| crystal | symmetry | system | functional | remark | result |
|---|---|---|---|---|---|
| elemental silicon (Si) | Fd-3m | pure shear stress on the (111) plane in the [1-10] direction | r²SCAN | - | strain energy at 1.4% shear strain 0.7 meV per atom; strain energy at 3.5% shear strain 4.7 meV per atom; strain energy at 7% shear strain 18.5 meV per atom; strain energy at 10.5% shear strain 41.2 meV per atom; strain energy at 14% shear strain 71.5 meV per atom; strain energy at 17.5% shear strain 107.8 meV per atom |
| interface between two C11b MoSi2(110) slabs with an interlayer of 2.8 N atoms per nm² | - | listed in order from bottom to top, close-packed rows aligned in plane | r²SCAN | this method missed its lab check; an idealized interface | work of separation W_sep at the weakest plane 2.68 J m-2 |
| a-SiO2 with a surface OH coverage of 4.1 per nm² | - | reaction O-H* + HfCp(NMe2)3 → O-Hf(C5H5)(NMe2)2* + HNMe2 (HfCp(NMe2)3 = (cyclopentadienyl)tris(dimethylamido)hafnium) at a full inhibitor layer of 2,2,6,6-tetramethyl-3,5-heptanedione (enol) (bound by Hthd + OH* → C11H19O2* + H2O; 1.4 per nm²), less one molecule per cell,, cell footprint 1.45 nm² | rev-vdW-DF2//r2SCAN+rVV10 | not checked against measurements; from a constrained structure, not a true saddle; one patch of a glass that a learned potential made; the slab has a lower form | saddle-point energy relative to the isolated reactants -0.90 eV; ΔE‡ shift of the TS level by the inhibitor (inhibited − uninhibited, best site on each) 0.56 eV |
| gaseous Si(CH2Ph)(OMe)3 | - | name: (benzyl)trimethoxysilane | r2SCAN-D4//ωB97X-D3(BJ) | not checked against measurements | vertical ionization energy 8.19 eV; AIE 7.72 eV |